Calculated properties

| Formula | Space group | Theory | Result |
|---|---|---|---|
| RhFeTi2 | P4/mmm | DFT (r2SCAN) | interband ε2 at 0.5 eV 43; interband ε2 at 0.75 eV 35; interband ε2 at 1 eV 30; interband ε2 at 1.25 eV 29; interband ε2 at 1.5 eV 29; interband ε2 at 2 eV 23 |
| Cu3Pd9La | C2/m | DFT (r2SCAN) | interband ε2 at 3 eV 16; interband ε2 at 5 eV 5.7 |
| VF4 | P2_1/c | r2SCAN+U+rVV10 | magnetic moment per atom 0.0 μ_B/atom |
| AgLaGe2S6 | C2/c | DFT (r2SCAN) | Bader partial charge averaged over Ag sites 0.43 e; Bader partial charge averaged over La sites 1.98 e; Bader partial charge averaged over Ge sites 1.43 e; Bader partial charge averaged over S sites -0.88 e |
| SnTiTlCl6 | C2/c | r2SCAN+U+rVV10 | electron mass 20° off the a-axis 6.0 m_0; electron effective mass at 9° from [101] 16 m_0; effective electron mass in the b direction 48 m_0 |
| PbSe6Br2 | C2/m | r2SCAN+rVV10 | electric field gradient Vzz at Pb 2.83 ×10²¹ V/m²; quadrupole asymmetry parameter for lead 0.67; electric field gradient Vzz at Br -9.54 ×10²¹ V/m²; quadrupole asymmetry parameter for bromine 0.13; Br quadrupolar coupling magnitude 71.2 MHz; frequency of the uppermost Br NQR line 35.7 MHz |
| Al7Mn5Y | Cm | DFT (r2SCAN) | 4d orbital population per Y atom (occupied states) 2.3; barycentre of the filled part of the Y 4d band referenced to the Fermi energy -2.34 eV; 3d orbital population per Mn atom (occupied states) 5.8; barycentre of the filled part of the Mn 3d band referenced to the Fermi energy -2.50 eV; 3p orbital population per Al atom (occupied states) 2.4; barycentre of the filled part of the Al 3p band referenced to the Fermi energy -3.48 eV |
| NiScAs | P6_3mc | DFT (r2SCAN) | shortest Ni–As bond length 2.42 Å; shortest Sc–Ni bond length 2.59 Å |
| Sn4Ir4Ba3 | I-43m | DFT (r2SCAN) | real part of the relative permittivity at 633 nm 4.9; dielectric loss factor ε″ at 633 nm wavelength 17 |
| ZnAuAgTi | F-43m | DFT (r2SCAN) | color coordinate L* 70; a* value 4; color parameter b* -6; CIE 1976 a,b chroma 7 |
| CoNb2Si2 | C2/m | DFT (r2SCAN) | 4d orbital population per Nb atom (occupied states) 4.4; barycentre of the filled part of the Nb 4d band referenced to the Fermi energy -2.69 eV; 3d orbital population per Co atom (occupied states) 8.0; barycentre of the filled part of the Co 3d band referenced to the Fermi energy -2.33 eV; 3p orbital population per Si atom (occupied states) 2.9; barycentre of the filled part of the Si 3p band referenced to the Fermi energy -4.17 eV |
| Ca3Pd4Bi8 | Pbam | r2SCAN+rVV10 | DOS at the Fermi level 0.37 per eV per atom |